Formula; Symmetry; Case; Theory; DOS near EF (about ±0.4 eV) [states/eV per atom]
BaMgAu2Zn; F222; F222 order; optB88-vdW; 0.451